{"compound": "zinc-blende gallium monoarsenide", "space_group": "No. 216", "system": "Ga_{As}-C_{As} pair, charge 0, spin 1/2, about Cs symmetry, nucleus: As with 4 Ga at 2.45 to 2.47 Å, 4.02 Å from the atom with the most spin, mean of 2 alike", "method": "r2SCAN on HSE06 geometries", "remark": "probably depends on the cell's size; the sign means little, as η is near 1", "quadrupole coupling eQVzz/h of ⁷⁵As [MHz]": 16.6}
{"compound": "an O vacancy with added 2 Cl near the interface of SiO2 on Si(001) (model 2)", "system": "0.8 Å into the Si from interface 1", "method": "DFT (r2SCAN)", "remark": "one site in one model; includes a wider rearrangement of the stack; not checked against measurements", "passivation reaction energy (negative if exothermic) exchanging atoms with Cl2 molecules (Fermi level at mid-gap of Si) [eV]": -3.03, "passivation reaction energy (negative if exothermic) from 2 HCl, releasing H2 (Fermi level at mid-gap of Si) [eV]": -1.10}
{"compound": "zinc-blende SiGe", "space_group": "F-43m", "system": "Tc on Si's site, an ordered alloy, charge 0, spin 1/2, about D2d symmetry, nucleus: Si with 4 Ge at 2.40 to 2.41 Å, 3.93 Å from the atom with the most spin, mean of 4 alike", "method": "hybrid DFT (HSE06)", "net spin on the atom (in its Voronoi cell) [electrons]": 0.016, "net s spin on the atom (in its PAW sphere) [electrons]": 0.003, "net p spin on the atom (in its PAW sphere) [electrons]": 0.007}
{"compound": "a bilayer of PtSSe (S-Pt-Se from the bottom) in AbC AcB stacking", "system": "sites lettered from the bottom, anions in capitals", "method": "HSE06 on r2SCAN+rVV10 geometries", "remark": "not checked against measurements", "calculated band gap [eV]": 1.39}
{"compound": "wurtzite gallium mononitride", "system": "Be_{Ga}-As_{N} pair, charge 0, spin 1/2, about Cs symmetry, nucleus: N with 1 Be at 1.73 Å and 3 Ga at 1.94 to 1.98 Å, 3.02 Å from the atom with the most spin", "method": "hybrid DFT (HSE06)", "remark": "the sign means little, as η is near 1", "quadrupole coupling eQVzz/h of ¹⁴N [MHz]": -0.83, "field-gradient asymmetry η": 0.90}
{"compound": "ditantalum silicide", "space_group": "No. 140", "system": "free-standing [001] NW (diameter 0.98 nm), 24 atoms per repeat, as Ta16Si8", "method": "PBEsol + non-self-consistent spin-orbit coupling on rescaled r2SCAN geometries", "remark": "partly reconstructed from the ideal cut; functionals differ widely on its moments; run without spin, though it may be magnetic", "density of states at the Fermi level [states/(eV atom)]": 1.11}
{"compound": "monoclinic (P21/c) Hf0.5Zr0.5O2 with Sc on 12.5% of the cation sites and Mo on 6.25% of the cation sites", "system": "stress-free, one quasi-random Hf13Zr13Sc4Mo2O64 cell", "method": "r2SCAN+rVV10", "remark": "not checked against measurements", "mean optical permittivity": 4.98}
{"compound": "the aqueous cleavage of the Si-O bond of Si(OSiH3)3-OH (a cluster model of SiO2) by NH3", "system": "3 further explicit waters, etchant at 1 mol/L, associative path", "method": "ωB97M-V/SMD//B3LYP-D4", "remark": "this method missed its lab check", "electronic energy of the fourth transition state relative to the separated reactants (Si-O breaks) [kJ/mol]": 24.3, "electronic energy of the product complex relative to the separated reactants [kJ/mol]": 3.3}
{"compound": "SiH2(OH)-BH3⁻ Si-B bond cleaved by NH2O⁻ in water (cluster model of boron-doped silicon)", "system": "3 further explicit waters, etchant at 1 mol/L, direct path with no adduct", "method": "ωB97M-V/SMD//B3LYP-D4", "remark": "this method missed its lab check; continuum solvation is poor at so high a charge", "gas-phase electronic part of the Gibbs energy barrier at 25 °C [kJ/mol]": 340.6, "continuum solvation part of the Gibbs energy barrier at 25 °C [kJ/mol]": -270.8, "zero-point part of the Gibbs energy barrier at 25 °C [kJ/mol]": 4.7, "thermal enthalpy part of the Gibbs energy barrier at 25 °C [kJ/mol]": -3.7, "entropic (-TΔS) part of the Gibbs energy barrier at 25 °C [kJ/mol]": 57.0}
{"compound": "zinc-blende gallium monophosphide", "space_group": "No. 216", "system": "v_{Ga}-N_{P} pair, charge -3, C3v symmetry, local vibrational mode: the highest of 2, 2-fold degenerate", "method": "PBEsol at r2SCAN's lattice", "harmonic wavenumber (64-site cell, one k-point) [cm-1]": 627}
{"compound": "a-InGaZnO (In:Ga:Zn = 3:1:1)", "system": "O atom (bonded to 4 In; 2.65 Å from the defect) at an O vacancy holding one H (charge -1; as H on metal; the missing O was bonded to 2 In and 2 Zn; nearest metals Zn at 1.7 Å, In at 1.9 Å, Zn at 2.2 Å, In at 2.4 Å and Zn at 3.3 Å)", "method": "HSE06 on r2SCAN geometries", "remark": "such values missed their lab check; a learned potential made the glass; it may ionize in a larger cell; metals trap two of the electrons, and in HSE06 such forms are almost never as stable as charge +1", "quadrupole coupling C_Q of ¹⁷O [MHz]": 3.87}
{"compound": "single Mo adatom at a densely packed step edge of Au(100)", "method": "r2SCAN+rVV10", "remark": "this method missed its lab check on metal adatoms; probably depends on the cell's size; one such structure, met by chance", "adsorption energy from the free atom, once it has entered or rearranged the surface [eV]": -4.008}
{"compound": "single aluminum atom adsorbed on a suspended GaTe monolayer", "method": "hybrid DFT (HSE06)", "most stable charge with Fermi level in mid gap [e]": 1, "highest stable charge [e]": 1, "lowest stable charge [e]": 0.00}
{"compound": "the gas-phase abstraction SiH3N(CH3)2 + CF3 → SiH2N(CH3)2 + CHF3", "method": "ωB97X-D3(BJ)", "reaction entropy at 298 K and 1 bar [J/(mol K)]": -4.7, "zero-point contribution to the reaction enthalpy [kJ/mol]": 9.6}
{"compound": "(000-1) face of 4H-SiC with one H on each top C atom, after adsorbing 6.1 H atoms per nm²", "system": "removal of one surface atom as SiH4(g), 0.98 nm² cell", "method": "HSE06//r2SCAN+rVV10", "remark": "not checked against measurements; a rebuilt layer, which a real surface needn't reach; an upper bound; on the hexagonally stacked one of this polytype's two terraces", "removal energy (at the easiest site found, with any ligands taken from the surface) [eV]": 3.88}
{"compound": "V2N", "space_group": "P-31m", "system": "Mn on N's site, the lowest of the inequivalent sites", "method": "optB86b-vdW on r2SCAN geometries", "remark": "not checked against measurements", "solution energy (against bulk Mn and N2) [eV]": 5.77}